First-principles data

Crystal; Symmetry; Theory; Remark; Result
FeSc2SnO6; P1; r2SCAN+U; -; "dNN(Fe–O) 2.03 Å; dNN(Sn–O) 2.03 Å; dNN(Sc–O) 2.04 Å"
AgIrYCa; P4mm, No. 99; r2SCAN meta-GGA; -; "L* value 79; CIELAB red-green coordinate a* 1; b* coordinate in CIELAB colour space 14; chroma (C*ab) 14"
MnTiP2O8; P21/m, No. 11; r2SCAN+U shifted to the HSE06 gap; -; "direct optical absorption onset E_onset at 1 μm⁻¹ 2.93 eV; theoretical absorption onset relative to the band gap 0.03 eV; direct optical absorption onset E_onset at 10 μm⁻¹ 3.11 eV; α at 589 nm (direct transitions only) 0.00 per μm; ideal solar cell efficiency η (thickness L = 0.5 μm, direct absorption) 4.5 %"
Sr2AsO4Br; Pbcm, No. 57; r2SCAN meta-GGA; -; "electron density-of-states effective mass 0.42 mₑ; effective conduction band density of states (300 K) 6.8e+18 per cm³; energy separation between the two lowest conduction bands 1.15 eV; effective mass of holes 1.9 mₑ; DOS effective mass m*_DOS (holes) 7.2 mₑ; Nv at 300 K 4.8e+20 per cm³"
ZnHgRbCl5; C2/c, No. 15; r2SCAN+rVV10; -; "average Bader charge of Rb 0.87 e; average Bader charge of Hg 0.97 e; average Bader charge of Zn 1.18 e; average Bader charge of Cl -0.61 e"
VP5O15; P21/m, No. 11; r2SCAN+rVV10; -; net magnetic moment μ 0.00 μB per atom
CrN; I41md, No. 109; r2SCAN meta-GGA; -; "reflectivity (450 nm) 47 %; reflectivity (550 nm) 50 %; reflectivity (633 nm) 49 %; reflectivity (650 nm) 49 %"
La5Zn5Ga2; C2/m; r2SCAN meta-GGA; -; "Fermi-level DOS projected onto La 5d orbitals (per eV per La atom) 1.35; Fermi-level DOS projected onto La 4f orbitals (per eV per La atom) 0.11; Fermi-level DOS projected onto Zn 3d orbitals (per eV per Zn atom) 0.012; Fermi-level DOS projected onto Ga 4s orbitals (per eV per Ga atom) 0.020; Fermi-level DOS projected onto Ga 4p orbitals (per eV per Ga atom) 0.40"
NiMo2; I4/mmm, No. 139; r2SCAN meta-GGA; -; "L* value 83; CIELAB red-green coordinate a* 1; b* coordinate in CIELAB colour space 1; chroma (C*ab) 2"
Au4PdMn; C2/m, No. 12; r2SCAN meta-GGA; -; "plasma frequency ωp 4.87 eV; Fermi-surface rms average of vF 6.86 ×10⁵ m/s; ρλ 15.4 ×10⁻¹⁶ Ω m²; smallest principal plasma frequency 4.27 eV; ωp,max 5.43 eV; figure of merit ρλ along the optimal transport axis 12.3 ×10⁻¹⁶ Ω m²"
AuAg4Pd7; P-1, No. 2; r2SCAN meta-GGA; -; ρ × λ (worst axis) 18.7 ×10⁻¹⁶ Ω m²
La5SbSe4; Immm, No. 71; r2SCAN+rVV10; -; "5d orbital population per La atom (occupied states) 2.1; 4f orbital population per La atom (occupied states) 0.2; EF-referenced center of mass of the occupied La 4f partial DOS -2.18 eV; 5s orbital population per Sb atom (occupied states) 1.4; EF-referenced center of mass of the occupied Sb 5s partial DOS -9.38 eV; 5p orbital population per Sb atom (occupied states) 3.6"
Sr3Al2HfO8; P-3m1; r2SCAN meta-GGA; -; bulk modulus 116 GPa
In2CuLa2; C2/m, No. 12; r2SCAN meta-GGA; -; "ratio of absorption cross-section to particle volume for a small sphere suspended in water at wavelengths of 400 to 700 nm 20 μm²/μm³; ratio of absorption cross-section to particle volume for a small sphere suspended in water at wavelengths of 700 to 1350 nm 6.3 μm²/μm³"
Ir4HfScSi2; Amm2, No. 38; r2SCAN meta-GGA; -; "dNN(Ir–Si) 2.43 Å; dNN(Hf–Si) 2.71 Å; dNN(Sc–Si) 2.73 Å"
AgMgF3; R-3c; r2SCAN meta-GGA; -; electron effective mass 0.49 mₑ
AgY2Si3; Fmmm, No. 69; r2SCAN meta-GGA; -; "Fermi-level DOS projected onto Y 4d orbitals (per eV per Y atom) 0.50; Fermi-level DOS projected onto Ag 4d orbitals (per eV per Ag atom) 0.045; Fermi-level DOS projected onto Si 3p orbitals (per eV per Si atom) 0.088"
Mg4Ba2GeSi3; P-4m2, No. 115; r2SCAN meta-GGA; -; "dNN(Mg–Si) 2.67 Å; dNN(Mg–Ge) 2.75 Å; dNN(Ba–Mg) 3.53 Å"
CsK2PdO2; Pnnm; HSE06 hybrid DFT; -; "magnitude of the largest Pd magnetic moment within atomic spheres 0.50 Bohr magnetons; magnitude of the largest O magnetic moment within atomic spheres 0.21 Bohr magnetons"
Ga4RuY2Ge2; I4/mmm, No. 139; r2SCAN meta-GGA; -; "λ at the reflectance dip 470 nm; reflectance R(λ_dip) 42 %"
Pd3Te2Se6; R-3; r2SCAN meta-GGA; -; "electric field gradient (EFG) Vzz at tellurium nuclei 29.9 ×10²¹ V/m²; tellurium electric field gradient (EFG) asymmetry parameter 0.00; electric field gradient (EFG) Vzz at selenium nuclei 36.1 ×10²¹ V/m²; selenium electric field gradient (EFG) asymmetry parameter 0.81"
FeMg2SrH8; P-3m1, No. 164; r2SCAN meta-GGA; -; "modulus of the magnesium nuclear quadrupole coupling e²Qq/h 1.99 MHz; highest-frequency Mg NQR line 0.596 MHz; electric field gradient (EFG) Vzz at iron nuclei 0.33 ×10²¹ V/m²; iron electric field gradient (EFG) asymmetry parameter 0.00"
Pt2ZrSi2; P4/nmm, No. 129; r2SCAN meta-GGA; metallic, and in good metals electrons carry most of the heat; "Pugh ratio (K/G) 2.83; longitudinal wave speed cL 5.03 km s⁻¹; transverse wave speed cT 2.47 km s⁻¹; average sound velocity 2.77 km s⁻¹; ΘD 326 K; minimum lattice contribution to the thermal conductivity 0.87 W/(m·K)"
RuPu3Cs2O12; C2/m, No. 12; r2SCAN meta-GGA; -; ΔHf -2.34 eV/atom
KCu2InCl8; P-1; r2SCAN+rVV10 shifted to the HSE06 gap; -; "index of refraction at 589 nm along a principal axis tilted 16° from a 1.68; n(589 nm) at 16° from c 1.87; index of refraction at 589 nm along a principal axis tilted 28° from b 1.92"
Rh2PtNa2O6; C2/m, No. 12; r2SCAN+SOC; -; "spin splitting ΔEVB 0.00 meV; spin-splitting parameter α of the valence band 0.00 eV Å; CB spin splitting 0.00 meV; CB spin-splitting coefficient α 0.00 eV Å"
PdHoSb; F-43m, No. 216; HSE06 hybrid DFT; 4f levels left out; "theoretical direct band gap 1.31 eV; theoretical E_gap with SO coupling 0.37 eV; theoretical minimum direct band gap with spin-orbit coupling 1.21 eV"
Cu2CrTe4; I-42m; r2SCAN+rVV10; -; "plasma frequency ωp 1.90 eV; Fermi-surface rms average of vF 3.05 ×10⁵ m/s; ρλ 43.4 ×10⁻¹⁶ Ω m²; smallest principal plasma frequency 0.99 eV; ωp,max 2.22 eV; figure of merit ρλ along the optimal transport axis 32.0 ×10⁻¹⁶ Ω m²"
quaternary Heusler SnRhCoMn; -; r2SCAN meta-GGA; -; theoretical E_gap with SO coupling 0.00 eV
Tl4OTe; P21/m, No. 11; r2SCAN+rVV10; -; "L* value 71; CIELAB red-green coordinate a* -3; b* coordinate in CIELAB colour space -1; chroma (C*ab) 3"
CsPrZnTe3; Cmcm; r2SCAN+rVV10; -; "modulus of the zinc nuclear quadrupole coupling e²Qq/h 9.19 MHz; highest-frequency Zn NQR line 2.66 MHz"
NaNi2AtO6; R3; r2SCAN+U; -; "electron density-of-states effective mass 0.43 mₑ; effective conduction band density of states (300 K) 7e+18 per cm³; energy of the next same-spin conduction band above the lowest conduction band 3.15 eV; energy separation to the opposite-spin conduction band minimum 0.03 eV; effective mass of holes 14 mₑ; DOS effective mass m*_DOS (holes) 14 mₑ"